PBE run on HfTiN2 (P4/mmm) finished: DOS within ~0.2 eV of EF = 0.413 states/eV per atom, average electron speed at the Fermi level = 7.334 10⁵ m/s, Voigt–Reuss–Hill shear modulus = 169.4 GPa, modulus of elasticity (Hill average) = 419.3 GPa, elastic stiffness constant C11 = 488.4 GPa, elastic stiffness constant C12 = 186.0 GPa
PBE run on Cs2CdPbBr6 (Fm-3m, no. 225), -1% (001) biaxial strain finished: theoretical direct gap Eg,dir = 2.605 eV
r2SCAN run on SnSTe, ultrathin sheet (remark: doubtful) finished: workfunction = 5.12 eV
r2SCAN run on Cd4SeTe3 (Pmm2, no. 25), -1.5% (100) biaxial strain finished: unit-cell edge length a = 4.635 Å, cell length b = 9.002 Å, unit-cell parameter c = 6.335 Å, density = 5.726 g/cm³, mean NN distance = 2.737 Å, minimum distance from Te to its nearest neighbors = 2.802 Å